Simulation summary

At the r2SCAN+rVV10 level, the reaction [CHO2]* + Hf(NMe2)4 → NMe2* + [CHO2]Hf(NMe2)3 (Hf(NMe2)4 = tetrakis(dimethylamido)hafnium) at a full inhibitor layer of HCOOH (bound by HCOOH + OH* → CHO2* + H2O; 4.1 per nm²), less one molecule per cell, on amorphous SiO₂ film surface with an areal OH density of 4.1/nm² (surface cell area 1.45 nm²) (remark: one patch of a glass that a learned potential made; the slab has a lower form) shows an atoms-in-molecules (AIM) charge of the reacting Si atom at the transition state of 3.32 e, an atoms-in-molecules (AIM) charge of the reacting O atom at the transition state of -1.42 e, an atoms-in-molecules (AIM) charge of the reacting Hf atom at the transition state of 2.49 e and an atoms-in-molecules (AIM) charge of the reacting N atom at the transition state of -1.22 e.